First-principles data

Q: What does CHGNet 0.3.0 (machine-learned potential) give for cubic indium germanate (+3.6% biaxial strain in the (001) plane)?
A: The strain energy Es is 26.20 meV per atom and the average in-plane stress (tensile positive) is 10.21 GPa.

Task: estimate the rigid-ion Morse (force field) result for tetragonal BaTiO3 (space group P4mm) (+1.5% biaxial strain in the (100) plane) (remark: doubtful).
Answer: strain energy Es 3.573 meV per atom and average in-plane stress (tensile positive) 2.908 GPa

Task: estimate the GFN1-xTB (tight binding) result for Ga3AlN4 (space group Pm) (-2.25% biaxial strain in the (001) plane).
Answer: strain energy Es 8.295 meV per atom and average in-plane stress (tensile positive) -4.737 GPa

Q: What does DFT-r2SCAN give for trigonal GaIn₂PAs₂ (space group P3m1) (+1% uniaxial strain along [0001])?
A: The strain energy Es is 0.909 meV per atom and the σ (uniaxial, tension positive) is 1.147 GPa.

Q: What does PBE+D3(BJ) give for hexagonal ReTi₂WS₈ (space group P6̄m2) (-0.8% biaxial strain in the (0001) plane)?
A: The strain energy Es is 1.965 meV per atom and the average in-plane stress (tensile positive) is -1.893 GPa.

Q: What does GFN1-xTB (tight binding) give for hexagonal AlB₅N₆ (space group P6̄2m) (-3% uniaxial strain along [1-100])?
A: The strain energy Es is 16.43 meV per atom and the σ (uniaxial, tension positive) is -17.26 GPa.

Q: What does MACE-MPA-0 (machine-learned potential) give for rhombohedral FeRuBi₂O₆ (space group R3) (+1.2% biaxial strain in the (0001) plane) (remark: not the ground state)?
A: The strain energy Es is -1.828 meV per atom and the average in-plane stress (tensile positive) is 0.709 GPa.

Q: What does PET-OMat-S (machine-learned potential) give for trigonal ZnCaO₂ (space group P3m1) (+2% biaxial strain in the (0001) plane, other dimensions held)?
A: The strain energy Es is 9.076 meV per atom and the average in-plane stress (tensile positive) is 5.757 GPa.

Task: estimate the rev-vdW-DF2 result for AuO2F6 (space group P-1) (+3% biaxial strain in the (001) plane).
Answer: strain energy Es 0.975 meV per atom and average in-plane stress (tensile positive) 0.544 GPa

Q: What does rigid-ion Morse (force field) give for columbite-type stannic oxide (-0.75% uniaxial strain along [100])?
A: The strain energy Es is 0.380 meV per atom and the σ (uniaxial, tension positive) is -1.365 GPa.

Task: estimate the PET-OMat-S (machine-learned potential) result for monoclinic Mo₂NbZrN₄ (space group P2/m) (-1.5% biaxial strain in the (001) plane).
Answer: strain energy Es 8.160 meV per atom and average in-plane stress (tensile positive) -8.195 GPa

Task: estimate the SevenNet-0 (machine-learned potential) result for a nanosheet of titanium dibromide (+1.2% uniaxial strain along a shortest lattice vector).
Answer: strain energy Es 0.660 meV per atom and uniaxial stress (tension positive) 0.461 N/m

Task: estimate the rev-vdW-DF2 result for Pb2InVO6 (space group Pmm2) (+2% biaxial strain in the (001) plane).
Answer: strain energy Es 4.987 meV per atom and average in-plane stress (tensile positive) 2.668 GPa

Q: What does PET-OMat-S (machine-learned potential) give for orthorhombic AlInMn (space group Fmmm) (-0.8% biaxial strain in the (010) plane)?
A: The strain energy Es is 1.683 meV per atom and the average in-plane stress (tensile positive) is -1.830 GPa.

Q: What does r2SCAN+rVV10 give for rocksalt lanthanum nitride (space group Fm3̄m) (+1.2% uniaxial strain along [001])?
A: The strain energy Es is 1.452 meV per atom and the σ (uniaxial, tension positive) is 2.106 GPa.

Q: What does DFT-PBE give for orthorhombic TiZr₃O₈ (space group Amm2) (-1% uniaxial strain along [100])?
A: The strain energy Es is 0.534 meV per atom and the σ (uniaxial, tension positive) is -1.410 GPa.

Task: estimate the PET-OMat-S (machine-learned potential) result for rutile GeO2 (space group P42/mnm) (+2.25% shear strain between [110] and [001]).
Answer: strain energy Es 2.072 meV per atom and τ_shear 2.984 GPa

Task: estimate the DFT (LDA) result for rhombohedral Sn₂SeTe (space group R3̄m) (+1.5% uniaxial strain along [1-100]).
Answer: strain energy Es 1.251 meV per atom and σ (uniaxial, tension positive) 0.953 GPa

Task: estimate the AM05 result for B20 manganese monosilicide (+1.6% uniaxial strain along [111]) (remark: doubtful).
Answer: strain energy Es 3.285 meV per atom and σ (uniaxial, tension positive) 5.910 GPa

Task: estimate the PET-OMat-S (machine-learned potential) result for orthorhombic ZnHg₂Pd (space group Pmm2) (-1.5% biaxial strain in the (001) plane).
Answer: strain energy Es 1.375 meV per atom and average in-plane stress (tensile positive) -0.881 GPa

Task: estimate the MACE-MPA-0 (machine-learned potential) result for monoclinic Ga₃In₃N₄Sb₂ (space group Cm) (+1.5% biaxial strain in the (100) plane).
Answer: strain energy Es 2.258 meV per atom and average in-plane stress (tensile positive) 1.261 GPa

Q: What does DFT-PBEsol give for gamma-triphosphorus pentanitride (space group Imm2) (-3.6% uniaxial strain along [001], other dimensions held)?
A: The strain energy Es is 7.753 meV per atom and the σ (uniaxial, tension positive) is -7.374 GPa.

Task: estimate the PET-OMat-S (machine-learned potential) result for L12 GaFe₃ (space group Pm3̄m) (-0.8% uniaxial strain along [001]).
Answer: strain energy Es 0.094 meV per atom and σ (uniaxial, tension positive) -0.347 GPa

Task: estimate the rigid-ion Morse (force field) result for monoclinic GeSi₂O₆ (space group C2) (+2.4% uniaxial strain along [001], other dimensions held).
Answer: strain energy Es 1.867 meV per atom and σ (uniaxial, tension positive) 1.753 GPa

Task: estimate the PET-OMat-S (machine-learned potential) result for monoclinic chromium(II,III) fluoride (space group C2/c) (-0.75% uniaxial strain along [010]).
Answer: strain energy Es 0.322 meV per atom and σ (uniaxial, tension positive) -0.993 GPa

Task: estimate the MACE-MPA-0 (machine-learned potential) result for rhombohedral NiCo₂RuSi₄ (space group R3̄m) (-1.2% uniaxial strain along [11-20]).
Answer: strain energy Es 0.584 meV per atom and σ (uniaxial, tension positive) -1.374 GPa

Task: estimate the DFT-PBE result for BaSrTi2O6 (space group Pm) (+3% uniaxial strain along [100]).
Answer: strain energy Es 1.205 meV per atom and σ (uniaxial, tension positive) 1.053 GPa

Task: estimate the PBE+D3(BJ) result for trigonal MoWSe₄ (space group P3̄m1) (-1.5% uniaxial strain along [11-20], other dimensions held).
Answer: strain energy Es 2.921 meV per atom and σ (uniaxial, tension positive) -3.093 GPa

Task: estimate the DFT-PBEsol result for monoclinic GaAl₂P₃ (space group Cc) (+1.5% biaxial strain in the (001) plane).
Answer: strain energy Es 5.158 meV per atom and average in-plane stress (tensile positive) 2.718 GPa

Task: estimate the DFT-PBE result for Zn2Hg2S3Se (space group Pmm2) (+1.6% uniaxial strain along [100], other dimensions held).
Answer: strain energy Es 1.576 meV per atom and σ (uniaxial, tension positive) 1.405 GPa

Task: estimate the PET-MAD-S 1.6 (machine-learned potential) result for rock-salt VC (space group Fm-3m) (+1.6% biaxial strain in the (001) plane, other dimensions held).
Answer: strain energy Es 8.538 meV per atom and average in-plane stress (tensile positive) 9.201 GPa

Q: What does PET-OMat-S (machine-learned potential) give for a nanosheet of BiSbSeTe₂ (+3% uniaxial strain along a shortest lattice vector)?
A: The strain energy Es is 4.338 meV per atom and the uniaxial stress (tension positive) is 1.396 N/m.